compound	space group	system	method	ΔEc vs Si (HSE06) [eV]	hole barrier Φh from Si at the HSE06 level [eV]	min(CBO, VBO) vs. Si (HSE06) [eV]
AlN	Fm-3m	(100) surface, atoms: as cut, against: Si	band alignment (HSE06, as a correction to r2SCAN+rVV10)	5.88	-0.85	-0.85